Calculations on Be2Fe2CoNiSi2 in P-4m2 ((2,2) superlattice) with DFT-PBEsol yield a crystal density of 6.658 g/cm³, a mean NN distance of 2.292 Å, a length of lattice vector a of 3.771 Å, a length of lattice vector c of 10.65 Å, a mean interatomic distance between cobalt and its 8 nearest neighbouring atoms of 2.293 Å and a mean interatomic distance between nickel and its 8 nearest neighbouring atoms of 2.324 Å.

Calculations on PdRh in R-3m (1 + 1 superlattice) with DFT-PBE yield an electronic density of states near the Fermi level (within about 0.4 eV) of 1.631 states/eV per atom, a free-carrier plasma energy averaged over all directions of 7.790 eV, an ab-plane unscreened plasma frequency of 7.679 eV, a bare c-axis plasma frequency ωp,c of 8.005 eV, a ρ × λ (directional average) of 3.938 10⁻¹⁶ Ω m² and a ρλ perpendicular to the c-axis of 4.020 10⁻¹⁶ Ω m².

Calculations on Al4P2AsSb in I-4 with RPBE+D3 yield a harmonic average of the effective mass of holes over crystal directions of 0.361 mₑ.

With DFT (LDA), we obtain for a two-dimensional crystal of InGaSTe (bilayer, one layer rotated by 180°, S at the hollow site) (remark: doubtful) an ionization potential of 4.96 eV.

With RPBE, we obtain for HgPbMg2Se4 in P3m1 ((1,1) superlattice) an electron effective mass m* of 0.15 mₑ.

With DFT-PBEsol, we obtain for Li4Ag2BiSb in P-4m2 ((3,3) superlattice) a V/N of 18.3 Å^3/atom.

Calculations on Heusler Co2MnTi in Fm-3m with DFT-PBE yield a length of lattice vector a of 5.839 Å, a crystal density of 7.364 g/cm³, a mean NN distance of 2.528 Å and a mean interatomic distance between titanium and its 8 nearest neighbouring atoms of 2.528 Å.

With GFN1-xTB (tight binding), we obtain for wurtzite GaAs in P63mc a single-crystal elastic constant C44 of 22.58 GPa.

With rev-vdW-DF2, we obtain for a two-dimensional crystal of MoTe2 (bilayer, 180° twist, Te on top of Te) a length of lattice vector a of 3.539 Å, a mean NN distance of 2.731 Å, a vertical height h between the lowest and highest atoms of 11.42 Å and an interlayer separation d (center to center) of 7.798 Å.

Calculations on HfZrC2 in P-6m2 with DFT-r2SCAN yield an electronic density of states near the Fermi level (within about 0.4 eV) of 0.166 states/eV per atom.

With LDA (VWN), we obtain for a sheet of TaS2 (two layers, turned 180°, S over a hollow) an electronic density of states near the Fermi level (within about 0.2 eV) of 0.745 states/eV per atom.

Calculations on a sheet of PtSSe (two layers, turned 180°, Se over S) with r2SCAN+rVV10 (remark: doubtful) yield an electron affinity of 5.52 eV.

With PET-OMAD-S (machine-learned potential), we obtain for HfZrTi2Si2Ge2 in Pm ((1,1) superlattice) a Debye temperature from elastic constants of 435.5 K.

Calculations on ScGaAlN3 in I4mm with PET-OMat-S (machine-learned potential) yield a V/N of 10.0 Å^3/atom.

Calculations on WMoSe4 in P-6m2 with PBE+D3(BJ) yield a length of lattice vector a of 3.276 Å, a length of lattice vector c of 12.74 Å, a crystal density of 8.351 g/cm³, a mean NN distance of 2.530 Å and a mean interatomic distance between selenium and its 3 nearest neighbouring atoms of 2.530 Å.

Calculations on Nb4AlGaC2 in P-3m1 ((2,2) superlattice) with DFT-PBE yield a V/N of 14.6 Å^3/atom.

With r2SCAN+rVV10, we obtain for PdRuNi2Ge2Si2 in Pm (2 + 2 superlattice) a V/N of 13.5 Å^3/atom.

With DFT-r2SCAN, we obtain for CeYCu4Si2Ge2 in P4mm ((1,1) superlattice) an electronic density of states near the Fermi level (within about 0.4 eV) of 0.662 states/eV per atom, a spin polarization around the Fermi energy of 50.63 % and a largest single-site spin moment (m_max) of 0.501 μ_B.

With PBE+rVV10L, we obtain for a two-dimensional crystal of PtSe2 (bilayer, 0° twist, Se atop Pt) an electron affinity of 4.55 eV.

Calculations on NbSiCSn in Pmn21 with SCAN yield an electronic density of states near the Fermi level (within about 0.4 eV) of 0.438 states/eV per atom.

Calculations on InGaSb2 in P3m1 with DFT-PBE yield a calculated energy gap of 0.00 eV. As measured, Ga0.5In0.5Sb (alloy, F-43m) has a band gap of 0.34 eV.

With DFT-PBEsol, we obtain for TaCo3 in I4/mmm a ΔHf of -0.18 eV atom⁻¹.

Calculations on rock salt AgCl in Fm-3m with DFT-r2SCAN yield a harmonic average of the effective mass of holes over crystal directions of 0.713 mₑ.

Calculations on Sn4TeSeS6 in C2 ((1,1) superlattice) with PET-OMat-S+D3(BJ) (machine-learned potential) (remark: doubtful: it relaxed to a cell whose proportions differ from the given one's by over 8%) yield a ΔHf of -0.36 eV atom⁻¹.

With DFT (LDA), we obtain for CoNiSi4 in R-3m (remark: doubtful: it includes the strain energy of another functional's geometry) a ΔHf of -0.57 eV atom⁻¹.

With SevenNet-0 (machine-learned potential), we obtain for LaLu2AlO6 in R3 a ΔHf of -3.36 eV atom⁻¹.

With GLLB-SC, we obtain for a sheet of BiSbTe3 (two layers, turned 180°, Te over Te) a calculated Eg^dir of 1.315 eV.

With PW91, we obtain for SiSe2 in I-42d an electron effective mass m* of 0.54 mₑ.

Calculations on a two-dimensional crystal of BiSbSe2Te (bilayer, 0° twist, Se atop Te) with PBE+D3 yield an electron affinity of 4.72 eV.

Calculations on Ge2STe in Cm with DFT-PBEsol yield a harmonic average of the effective mass of holes over crystal directions of 0.071 mₑ.

Calculations on Ni7Si4 in P-6m2 with MACE-MPA-0 (machine-learned potential) yield a ΔHf of -0.47 eV atom⁻¹.

Calculations on MgLaScO4 in P4/nmm ((2,2) superlattice) with DFT-r2SCAN yield a V/N of 12.2 Å^3/atom.